First-principles data

| Crystal | Case | Method | Remark | Result |
|---|---|---|---|---|
| amorphous InGaZnO4 | O atom (bonded to 2 In and 1 Ga; 3.80 Å from the defect) at an O vacancy (charge 0; the missing O was bonded to 2 In and 1 Zn; nearest metals In at 1.7 Å, In at 2.0 Å, Zn at 2.6 Å, Ga at 3.4 Å and Ga at 3.7 Å) | DFT-r2SCAN | not checked against measurements; a learned potential made the glass; with the core hole its sign may differ | O 1s binding energy shift in the initial-state approximation, relative to the O mean in the pristine film -0.52 eV; initial-state O 1s core-level binding energy shift relative to the same atom in the defect-free structure -0.02 eV |
| amorphous oxide with a metal composition of In:Ga:Zn = 1:3:2 | O atom (bonded to 1 In, 1 Ga and 2 Zn; 3.68 Å from the defect) at interstitial H (charge +1; as a hydroxyl; nearest metals Zn at 2.5 Å, In at 2.7 Å, Zn at 2.8 Å, Ga at 3.0 Å and Zn at 3.0 Å) | DFT-r2SCAN | not checked against measurements; a learned potential made the glass; without the cell's charged background, about 0.2 eV higher per unit of positive charge; with the core hole its sign may differ | O 1s binding energy shift in the initial-state approximation, relative to the O mean in the pristine film 0.36 eV; initial-state O 1s core-level binding energy shift relative to the same atom in the defect-free structure 0.09 eV |
| indium zinc oxide (amorphous, 1 In per 3 Zn) | O atom (neighbours Zn at 2.02 Å (which has 4 O), Zn at 2.04 Å (4 O), In at 2.13 Å (5 O), In at 2.57 Å (6 O), In at 2.62 Å (5 O); 1.77 Å from the defect) at an O vacancy (charge +2; the missing O was bonded to 3 In and 1 Zn; nearest metals In at 2.0 Å, In at 2.2 Å, In at 2.6 Å, Zn at 2.8 Å and Zn at 2.9 Å) | DFT-r2SCAN | not checked against measurements; a learned potential made the glass; includes a lasting rearrangement of the glass; without the cell's charged background, about 0.2 eV higher per unit of positive charge; with the core hole its sign may differ | O 1s binding energy shift in the initial-state approximation, relative to the O mean in the pristine film 0.13 eV; initial-state O 1s core-level binding energy shift relative to the same atom in the defect-free structure 0.48 eV |
| amorphous Ga2O3 | O atom (bonded to 3 Ga; 2.69 Å from the defect) at an O vacancy (charge +2; the missing O was bonded to 4 Ga; nearest metals Ga at 2.1 Å, Ga at 2.2 Å, Ga at 2.3 Å, Ga at 2.4 Å and Ga at 3.3 Å) | DFT-r2SCAN | not checked against measurements; a learned potential made the glass; without the cell's charged background, about 0.2 eV higher per unit of positive charge; with the core hole its sign may differ | O 1s binding energy shift in the initial-state approximation, relative to the O mean in the pristine film 0.40 eV; initial-state O 1s core-level binding energy shift relative to the same atom in the defect-free structure 0.34 eV |
| amorphous oxide with a metal composition of In:Ga:Zn = 5:1:6 | O atom (bonded to 2 In and 2 Zn; 2.53 Å from the defect) at an O vacancy holding one H (charge +1; as H on metal; the missing O was bonded to 2 In and 2 Zn; nearest metals Zn at 2.0 Å, In at 2.2 Å, Zn at 2.2 Å, In at 2.3 Å and Ga at 3.7 Å) | DFT-r2SCAN | not checked against measurements; a learned potential made the glass; without the cell's charged background, about 0.2 eV higher per unit of positive charge; with the core hole its sign may differ | O 1s binding energy shift in the initial-state approximation, relative to the O mean in the pristine film 0.16 eV; initial-state O 1s core-level binding energy shift relative to the same atom in the defect-free structure 0.29 eV |
| amorphous oxide with a metal composition of In:Ga:Zn = 1:2:1 | O atom (neighbours Zn at 1.93 Å (which has 4 O), Ga at 1.96 Å (4 O), In at 2.14 Å (5 O), In at 2.58 Å (6 O); 2.04 Å from the defect) at an O vacancy holding one H (charge -1; as H on metal; the missing O was bonded to 1 In, 2 Ga and 1 Zn; nearest metals Ga at 1.8 Å, In at 2.0 Å, In at 2.2 Å, Zn at 2.5 Å and In at 3.2 Å) | DFT-r2SCAN | not checked against measurements; a learned potential made the glass; the structure isn't a minimum in HSE06; metals trap two of the electrons, and in HSE06 such forms are almost never as stable as charge +1; without the cell's charged background, about 0.2 eV higher per unit of positive charge; with the core hole its sign may differ | O 1s binding energy shift in the initial-state approximation, relative to the O mean in the pristine film -0.57 eV; initial-state O 1s core-level binding energy shift relative to the same atom in the defect-free structure -0.63 eV |
| amorphous In-Ga-Zn oxide (In:Ga:Zn = 1:3:6) | O atom (of a hydroxyl; neighbours Ga at 1.91 Å (which has 5 O), In at 2.23 Å (6 O), Zn at 2.24 Å (6 O); H at 0.994 Å; 0.99 Å from the defect) at interstitial H (charge +1; as a hydroxyl; nearest metals Ga at 2.3 Å, Zn at 2.5 Å, In at 2.6 Å, In at 2.9 Å and Ga at 2.9 Å) | DFT-r2SCAN | not checked against measurements; a learned potential made the glass; without the cell's charged background, about 0.2 eV higher per unit of positive charge; with the core hole its sign may differ | O 1s binding energy shift in the initial-state approximation, relative to the O mean in the pristine film 0.50 eV; initial-state O 1s core-level binding energy shift relative to the same atom in the defect-free structure 1.01 eV |
| amorphous oxide with a metal composition of In:Ga:Zn = 3:1:1 | O atom (bonded to 4 In; 3.54 Å from the defect) at an O vacancy holding two H (charge 0; as two H on metals; the missing O was bonded to 3 In; nearest metals In at 2.0 Å, In at 2.2 Å, In at 2.5 Å, Zn at 2.6 Å and In at 3.6 Å) | DFT-r2SCAN | not checked against measurements; a learned potential made the glass; with the core hole its sign may differ | O 1s binding energy shift in the initial-state approximation, relative to the O mean in the pristine film 0.48 eV; initial-state O 1s core-level binding energy shift relative to the same atom in the defect-free structure -0.02 eV |
| amorphous In2O3 | O atom (bonded to 4 In; 3.59 Å from the defect) at interstitial H (charge +1; as a hydroxyl; nearest metals In at 2.9 Å, In at 2.9 Å, In at 2.9 Å, In at 3.1 Å and In at 3.1 Å) | DFT-r2SCAN | not checked against measurements; a learned potential made the glass; without the cell's charged background, about 0.2 eV higher per unit of positive charge; with the core hole its sign may differ | O 1s binding energy shift in the initial-state approximation, relative to the O mean in the pristine film 0.26 eV; initial-state O 1s core-level binding energy shift relative to the same atom in the defect-free structure 0.04 eV |
| indium gallium oxide (amorphous, 1 In per 1 Ga) | O atom (neighbours Ga at 1.88 Å (which has 5 O), Ga at 1.89 Å (4 O), In at 2.17 Å (5 O)), melt-quench model no. 1, without defects | DFT-r2SCAN | not checked against measurements; a learned potential made the glass | O 1s binding energy shift in the initial-state approximation, relative to the O mean in the pristine film -0.13 eV |
| indium gallium oxide (amorphous, 3 In per 1 Ga) | O atom (neighbours In at 2.02 Å (which has 4 O), In at 2.06 Å (6 O), In at 2.22 Å (6 O); 3.05 Å from the defect) at an O vacancy holding one H (charge +1; as H on metal; the missing O was bonded to 3 In and 1 Ga; nearest metals Ga at 1.8 Å, In at 2.3 Å, In at 2.4 Å, In at 2.8 Å and In at 3.7 Å) | DFT-r2SCAN | not checked against measurements; a learned potential made the glass; without the cell's charged background, about 0.2 eV higher per unit of positive charge; with the core hole its sign may differ | O 1s binding energy shift in the initial-state approximation, relative to the O mean in the pristine film 0.45 eV; initial-state O 1s core-level binding energy shift relative to the same atom in the defect-free structure 0.15 eV |
| gallium zinc oxide (amorphous, 2 Ga per 1 Zn) | O atom (bonded to 2 Ga and 1 Zn; 3.21 Å from the defect) at interstitial H (charge -1; as H on metal; nearest metals Zn at 1.6 Å, Zn at 1.7 Å, Zn at 2.4 Å, Zn at 2.8 Å and Ga at 3.5 Å) | DFT-r2SCAN | not checked against measurements; a learned potential made the glass; usually not the lowest form at this charge; includes a lasting rearrangement of the glass; without the cell's charged background, about 0.2 eV higher per unit of positive charge; with the core hole its sign may differ | O 1s binding energy shift in the initial-state approximation, relative to the O mean in the pristine film 0.23 eV; initial-state O 1s core-level binding energy shift relative to the same atom in the defect-free structure -0.01 eV |
| amorphous oxide with a metal composition of In:Ga:Zn = 1:1:4 | O atom (bonded to 1 In, 1 Ga and 2 Zn; 2.99 Å from the defect) at an O vacancy holding one H (charge -1; as H on metal; the missing O was bonded to 1 In, 1 Ga and 1 Zn; nearest metals Ga at 2.0 Å, In at 2.1 Å, Zn at 2.4 Å, In at 3.2 Å and Zn at 3.5 Å) | DFT-r2SCAN | not checked against measurements; a learned potential made the glass; it may ionize in a larger cell; metals trap two of the electrons, and in HSE06 such forms are almost never as stable as charge +1; without the cell's charged background, about 0.2 eV higher per unit of positive charge; with the core hole its sign may differ | O 1s binding energy shift in the initial-state approximation, relative to the O mean in the pristine film -0.13 eV; initial-state O 1s core-level binding energy shift relative to the same atom in the defect-free structure -0.11 eV |
| indium zinc oxide (amorphous, 5 In per 1 Zn) | O atom (bonded to 3 In and 1 Zn; 3.48 Å from the defect) at interstitial H (charge -1; as a hydroxyl; nearest metals In at 2.4 Å, In at 2.6 Å, In at 2.6 Å, In at 2.9 Å and In at 3.0 Å) | DFT-r2SCAN | not checked against measurements; a learned potential made the glass; it may ionize in a larger cell; metals trap two of the electrons, and in HSE06 such forms are almost never as stable as charge +1; includes a lasting rearrangement of the glass; without the cell's charged background, about 0.2 eV higher per unit of positive charge; with the core hole its sign may differ | O 1s binding energy shift in the initial-state approximation, relative to the O mean in the pristine film 0.28 eV; initial-state O 1s core-level binding energy shift relative to the same atom in the defect-free structure 0.08 eV |
| amorphous In-Ga-Zn oxide (In:Ga:Zn = 2:1:1) | O atom (bonded to 4 In; 3.39 Å from the defect) at interstitial H (charge +1; as a hydroxyl; nearest metals In at 2.5 Å, Ga at 2.7 Å, In at 2.7 Å, In at 2.8 Å and In at 3.1 Å) | DFT-r2SCAN | not checked against measurements; a learned potential made the glass; without the cell's charged background, about 0.2 eV higher per unit of positive charge; with the core hole its sign may differ | O 1s binding energy shift in the initial-state approximation, relative to the O mean in the pristine film -0.40 eV; initial-state O 1s core-level binding energy shift relative to the same atom in the defect-free structure 0.21 eV |
| amorphous In-Zn oxide (In:Zn = 1:1) | O atom (neighbours Zn at 2.07 Å (which has 4 O), In at 2.13 Å (5 O), In at 2.14 Å (5 O), In at 2.14 Å (5 O); 2.26 Å from the defect) at an O vacancy (charge +2; the missing O was bonded to 4 In; nearest metals In at 2.3 Å, In at 2.3 Å, In at 2.3 Å, In at 2.5 Å and In at 3.3 Å) | DFT-r2SCAN | not checked against measurements; a learned potential made the glass; the structure isn't a minimum in HSE06; includes a lasting rearrangement of the glass; without the cell's charged background, about 0.2 eV higher per unit of positive charge; with the core hole its sign may differ | O 1s binding energy shift in the initial-state approximation, relative to the O mean in the pristine film 0.53 eV; initial-state O 1s core-level binding energy shift relative to the same atom in the defect-free structure 1.04 eV |